Q: What does r²SCAN+rVV10 give for the reaction SiH3* → SiH2* + H* (decomposition of an adsorbed fragment; the group's H moves to a surface C atom that is bonded to its site) at the two atoms of one dimer (C-SiH3 and bare C) on otherwise H-covered diamond(001)-2×1 (1.01 nm² cell)?
A: The bond distance of the new H-C bond in the product state is 1.10 Å.